Computed values

ZrW2TiSi4 (Pm)
functional: GGA-PBE
density of states within about 0.2 eV of the Fermi level: 0.668 states/eV per atom

Rh (Fm-3m)
functional: DFT-LDA
density of states within about 0.2 eV of the Fermi level: 1.279 states/eV per atom
mean Fermi velocity: 6.179 10⁵ m/s

Ag4AuCuSn2 (Amm2), at the lattice parameters of Ni4AuCuSn2
functional: r²SCAN
density of states within about 0.2 eV of the Fermi level: 0.216 states/eV per atom

InAl3C3 (P-6m2), -0.75% uniaxial deformation along [1-100]
functional: GGA-PBE
density of states within about 0.2 eV of the Fermi level: 0.285 states/eV per atom
energy relative to the unstrained cell: 0.360 meV/atom
uniaxial stress, positive in tension: -1.044 GPa

TaMoS2Se2 (P-6m2), +1.5% uniaxial deformation along [1-100]
functional: PBE+D3(BJ)
density of states within about 0.2 eV of the Fermi level: 0.448 states/eV per atom
energy relative to the unstrained cell: 2.326 meV/atom
uniaxial stress, positive in tension: 2.595 GPa

Co4SnP (P-6m2), pressure: 8 GPa
functional: GGA-PBE
density of states within about 0.2 eV of the Fermi level: 0.968 states/eV per atom
spin polarisation near the Fermi level: 2.97 %
largest spin moment on one atom: 0.149 μB

Cr2Fe2C (P4/mmm), +2% axial strain along [001] at fixed cross-section
functional: LAK
remark: doubtful: the average over energy may be far from the value at the Fermi level itself, and can even change the other way
density of states within about 0.2 eV of the Fermi level: 0.846 states/eV per atom

rock-salt AlAs (Fm-3m)
functional: PBE+D3(BJ)
density of states within about 0.2 eV of the Fermi level: 0.389 states/eV per atom
mean Fermi velocity: 7.622 10⁵ m/s
energy relative to the Pa-3 structure: 72.38 meV/atom

CoNi3Ge4 (Pm), (001) plane strained biaxially by -3.6%
functional: GGA-PBE
density of states within about 0.2 eV of the Fermi level: 0.336 states/eV per atom

MoReSe4 (P-6m2)
functional: PBE+SOC
density of states within about 0.2 eV of the Fermi level: 0.564 states/eV per atom

Ge2C3 (R-3m), at the lattice parameters of Si2C3
functional: r²SCAN
density of states within about 0.2 eV of the Fermi level: 0.145 states/eV per atom

BaNi2GeSn (I4mm)
functional: r²SCAN
density of states within about 0.2 eV of the Fermi level: 0.615 states/eV per atom

TaNbN2 (P3m1)
functional: GGA-PBE
density of states within about 0.2 eV of the Fermi level: 0.253 states/eV per atom
mean Fermi velocity: 3.576 10⁵ m/s

TiW (Pm-3m)
functional: r²SCAN
density of states within about 0.2 eV of the Fermi level: 1.606 states/eV per atom
mean Fermi velocity: 4.608 10⁵ m/s

LiNbS3 (R-3c), pressure: 16 GPa
functional: revPBE
remark: doubtful
density of states within about 0.2 eV of the Fermi level: 0.106 states/eV per atom

MoPt2-type VPt2
functional: GGA-PBE
density of states within about 0.2 eV of the Fermi level: 0.677 states/eV per atom
mean Fermi velocity: 4.699 10⁵ m/s

LiLaTa2O6 (P4/mmm)
functional: r²SCAN
density of states within about 0.2 eV of the Fermi level: 0.272 states/eV per atom

B1 HfN
functional: GGA-PBEsol
density of states within about 0.2 eV of the Fermi level: 0.313 states/eV per atom
mean Fermi velocity: 10.68 10⁵ m/s

L10 NiFe (P4/mmm), pressure: 20 GPa
functional: GGA-PBE
density of states within about 0.2 eV of the Fermi level: 0.617 states/eV per atom
mean Fermi velocity: 4.662 10⁵ m/s
largest spin moment on one atom: 2.469 μB
measured: Fe0.5Ni0.5 (alloy, Fm-3m) at ambient pressure: ordered moment 2.54 μB (single crystal, for Fe, 300 K, disordered, neutron scattering)

FeNiGe (P63/mmc), (11-20) plane strained biaxially by +2.4%
functional: LDA (VWN)
density of states within about 0.2 eV of the Fermi level: 1.078 states/eV per atom
spin polarisation near the Fermi level: -53.22 %
largest spin moment on one atom: 2.249 μB

VNbO4 (Cmmm), -2% biaxial strain in the (100) plane
functional: GGA-PBE
density of states within about 0.2 eV of the Fermi level: 0.518 states/eV per atom
spin polarisation near the Fermi level: 82.09 %
largest spin moment on one atom: 1.501 μB
energy relative to the unstrained cell: 14.69 meV/atom
mean in-plane stress, positive in tension: -10.68 GPa

CoCu (P3m1), (0001) plane strained biaxially by +0.75%
functional: WC
density of states within about 0.2 eV of the Fermi level: 0.719 states/eV per atom
spin polarisation near the Fermi level: -52.65 %
largest spin moment on one atom: 1.659 μB

RuMo2 (I4/mmm)
functional: vdW-DF-cx
density of states within about 0.2 eV of the Fermi level: 0.776 states/eV per atom
mean Fermi velocity: 6.096 10⁵ m/s

antiperovskite Co3InN, +2% uniaxial deformation along [111]
functional: rSCAN
density of states within about 0.2 eV of the Fermi level: 0.359 states/eV per atom
spin polarisation near the Fermi level: -48.64 %
largest spin moment on one atom: 1.127 μB

CaZn2Sb2 (P-3m1)
functional: GGA-PBE
density of states within about 0.2 eV of the Fermi level: 0.040 states/eV per atom

WMoN2 (P-6m2), +2.4% shear strain between [1-100] and [0001]
functional: GGA-PBEsol
density of states within about 0.2 eV of the Fermi level: 0.430 states/eV per atom
energy relative to the unstrained cell: 5.491 meV/atom
shear stress: 7.204 GPa

PtNiSi2 (P4mm), +1% uniaxial deformation along [100]
functional: rev-vdW-DF2
density of states within about 0.2 eV of the Fermi level: 0.269 states/eV per atom
mean Fermi velocity: 5.606 10⁵ m/s
energy relative to the unstrained cell: 0.348 meV/atom
uniaxial stress, positive in tension: 0.884 GPa

TaReSe4 (P-6m2), pressure: 1.5 GPa
functional: optB88-vdW
density of states within about 0.2 eV of the Fermi level: 0.773 states/eV per atom

FeCo3PdNi3 (P-4m2), -1.2% uniaxial deformation along [001]
functional: PW91
density of states within about 0.2 eV of the Fermi level: 1.106 states/eV per atom
spin polarisation near the Fermi level: -68.49 %
largest spin moment on one atom: 2.604 μB

NaSr2CBr (P4mm)
functional: GGA-PBE
density of states within about 0.2 eV of the Fermi level: 0.317 states/eV per atom

Ta3V (Cmmm)
functional: r²SCAN
density of states within about 0.2 eV of the Fermi level: 1.385 states/eV per atom
mean Fermi velocity: 3.957 10⁵ m/s

Sn2CGe (Cm)
functional: RPBE+SOC
density of states within about 0.2 eV of the Fermi level: 0.087 states/eV per atom